Task: estimate the PBEsol result for Al2NiRuTi2 in P-6m2, hexagonal.
Answer: basal-plane ρλ 12.47 10⁻¹⁶ Ω m², ρλ along the c-axis 9.418 10⁻¹⁶ Ω m², Poisson's ratio (Hill) 0.363, longitudinal acoustic velocity (polycrystalline average) 6.097 km s⁻¹, isotropic aggregate VS 2.829 km s⁻¹ and Debye temperature ΘD from the average sound velocity 393.1 K

Q: What does PBEsol give for CsInTe in P3m1, trigonal?
A: The Debye temperature ΘD from the average sound velocity is 111.8 K.

Q: What does PBEsol on HSE06 bands+SOC give for ordered Ge0.375Si0.625 in P-4m2, tetragonal (+2.4% (110) biaxial strain)?
A: The one-third of the trace of the electron mobility tensor at 300 K is 1331 cm²/Vs, the mean electron mobility in the plane of strain at 300 K is 1863 cm²/Vs, the electron drift mobility at 300 K, perpendicular to the strain plane is 265.4 cm²/Vs, the isotropically averaged hole mobility (T = 300 K) is 10250 cm²/Vs, the hole mobility at 300 K averaged over directions in the strained plane is 9052 cm²/Vs and the component of the hole mobility tensor normal to the strained plane at 300 K is 12660 cm²/Vs.

Task: estimate the TM result for rock-salt CTi (uniaxial strain ∥ [111]: -1%).
Answer: calculated band gap Eg 0.00 eV

Task: estimate the r²SCAN+D3(BJ) result for Bi2SSeTe in P2_1/m, monoclinic (remark: without LO-TO splitting).
Answer: top zone-centre optical mode 236 cm-1

Q: What does LDA give for BSeTa in R-3m, rhombohedral?
A: The electronic density of states near the Fermi level (within about 0.2 eV) is 0.205 states/eV per atom.

Q: What does PBEsol give for GeP6Si2Zn3 in C2, monoclinic?
A: The longitudinal acoustic velocity (polycrystalline average) is 6.558 km s⁻¹, the isotropic aggregate VS is 3.759 km s⁻¹ and the Debye temperature ΘD from the average sound velocity is 466.0 K.

Task: estimate the HSE06 result for Cd3Se2Te3Zn2 in Imm2, orthorhombic (+1% (010) biaxial strain).
Answer: volume per atom 30.4 Å³/atom

Q: What does rMS-RPBEl give for Ag2ZnSiSTe3 in Cm?
A: The hole eff. mass (directional harmonic avg.) is 0.502 m₀.

Task: estimate the PBEsol result for CZnZr3 in Pm-3m, cubic.
Answer: bulk modulus K 142 GPa

Q: What does HSE06 give for AlScZr2 in P4mm, tetragonal?
A: The electronic density of states near the Fermi level (within about 0.2 eV) is 0.743 states/eV per atom and the mean Fermi speed is 3.222 10⁵ m/s.

Task: estimate the AM05 result for NiSbTe in Pmn2_1, orthorhombic.
Answer: E_form -0.25 eV per atom